Computed values

Task: estimate the r2SCAN+rVV10 result for the etch step (*Si)2(*SiH)SnF + HF(g) → (*Si)(*SiH)SnF2 + *SiH (HF breaking the Sn-Si back bond; Sn in place of the reacting Si atom) on Si(100)-(2×1):H with one H per dimer atom (A$_{cell}$ = 1.18 nm²) (remark: this method missed its lab check on barriers).
Answer: E$_{act}$ (adsorbed reactants → TS) 1.56 eV, E(TS) − E(separated reactants) 0.92 eV and backward barrier 1.03 eV